Ti2V2BeC4 [P3m1] by r2SCAN → magnetic moment 0.0 μB per atom
Na3SBr [R3c] by PBEsol → magnetic moment 0.0 μB per atom
Tl3PO4 (thallous phosphate) [Imm2] by r2SCAN+rVV10 → density 8.31 g/cm³, cohesive energy 4.41 eV/atom
NaTiO(PO4) [Cc], gap: HSE06 by the Bethe-Salpeter equation (on r2SCAN's bands) → binding energy of the lowest singlet exciton by the Bethe-Salpeter equation 1.650 eV, height of the first bright exciton above the lowest singlet 365 meV, separation of the lowest singlet from the first that isn't dark 0.000 meV, total oscillator strength of the first bright exciton 0.34 per nm³, best-polarised oscillator strength of the first bright exciton 1.0 per nm³, height of the lowest singlet exciton above the lowest triplet 181.0 meV
LaF3 (lanthanum fluoride) [Pmmn] by DD-r2SCANH with spin-orbit coupling → calculated band gap 11.2 eV; vs expt.: LaF3 (P-3c1): band gap = 9.7 eV
L21 Cu2TiAl by phonons alone in r2SCAN, at 300 K → mean free path of electrons at 300 K in r2SCAN 7.6 nm
C15 LaOs2 [Fd-3m] by r2SCAN → calculated band gap 0.0 eV; vs expt.: band gap = 0 eV (C15, a metal, no gap)
CaMg2GaN3 [Cm] by r2SCAN (remark: without LO-TO splitting) → highest zone-center phonon 787 cm⁻¹
KSnF3 [R3c] by r2SCAN → electronic permittivity 2.47, lowest optical vibration at Γ 66 cm⁻¹, highest vibration at Γ, with the longitudinal shift 484 cm⁻¹, mean frequency of the polar vibrations 178 cm⁻¹
Mg2CdIn [I4/mmm] by r2SCAN → density 5.23 g/cm³, energy above competing phases 8 meV/atom, cohesive energy 1.83 eV/atom, states at Fermi level 0.35 per eV per atom
NaLi3I4 [P3m1] by r2SCAN+rVV10 → formation energy -1.4 eV per atom
ZnGa2SiN4 [I-42m] by r2SCAN → density 5.56 g/cm³, cohesive energy 4.67 eV/atom